- CuFeC2O6 (space group R-3), -1.5% biaxial strain in the (0001) plane: WC net magnetic moment 0.5 μB per atom